Q: What does SevenNet-l3i5 (machine-learned potential) give for ordered Ge0.2Si0.8 (#12)?
A: The mean atomic volume is 21 Å3/atom.

Q: What does SevenNet-l3i5 (machine-learned potential) give for BaCa2As2 (#36)?
A: The formation energy is -1.2 eV per atom.

Task: estimate the DFT (r2SCAN) result for thallium at the zinc position (TlZn) (site 1 of 3) in Zn3InAlO6 (#160) (substitution level 1/12) (remark: doubtful).
Answer: net spin magnetisation per cell 0.125 μB and maximum site-projected spin moment 0.019 μB

Task: estimate the PW91 result for Sc2PdPtSb2 (P-4m2) (remark: doubtful: the gap is so narrow that the bands may be inverted).
Answer: me* 0.85 m₀

Task: estimate the revPBE+D3(BJ) result for an atomically thin sheet of BiSbTe3 (#160) (thickness of 3 layers) (remark: doubtful).
Answer: ionisation energy 4.7 eV

Task: estimate the DFT (LDA) result for LaLu3N4 (#221) (remark: doubtful).
Answer: polycrystalline shear modulus in the Voigt-Reuss-Hill approximation 109.7 GPa, Young's modulus (Voigt–Reuss–Hill average) 273.1 GPa, VRH Poisson's ratio 0.245, polycrystalline longitudinal elastic wave velocity vl 5.523 km s⁻¹, vt (polycrystal) 3.211 km s⁻¹ and Debye temperature (elastic) 439.6 K

Q: What does rSCAN give for Cd4Hg2SeSTe4 (#5) (remark: doubtful: it includes the strain energy of another functional's geometry)?
A: The Cd2HgSTe2–Cd2HgSeTe2 mixing energy (Imm2 endmembers as reference) is -0.182 meV atom⁻¹.

Q: What does DFT (LDA) give for a neutral boron monovacancy (VB) in calcite-type indium orthoborate (#167) (periodic cell with 40 atoms)?
A: The net spin magnetisation per cell is 3 μB and the maximum site-projected spin moment is 0.732 μB.